With vdW-DF3-opt1, we obtain for Zr2Ta2MoC5 in Imm2 (remark: doubtful: it includes the strain energy of another functional's geometry) a formation energy of -0.7 eV/atom.

Calculations on La3RhNi2Sn3 in P-62m with BEEF-vdW (remark: doubtful: it includes the strain energy of another functional's geometry) yield a formation energy of -0.7 eV/atom.

With vdW-DF2, we obtain for Nb2PdSi2 in P4/mbm (remark: doubtful: it includes the strain energy of another functional's geometry) a formation energy of -0.3 eV/atom.

Calculations on a 2D slab of PtSnMoS6 in P312 (1-layer) with rVV10 yield a formation energy of -0.4 eV/atom.

With r²SCAN, we obtain for Ta5Ru6Pt in Immm a formation energy of -0.4 eV/atom.

Calculations on SrEuCa12 in R-3 with HSE (remark: doubtful: it includes the strain energy of another functional's geometry) yield a formation energy of 0.1 eV/atom.

Calculations on VCr2 in I4/mmm with PET-OMat-S (machine-learned potential) yield a formation energy of -0.1 eV/atom.

Calculations on CuAl8 in I4/mmm with PET-OMAD-S (machine-learned potential) yield a formation energy of 0.0 eV/atom.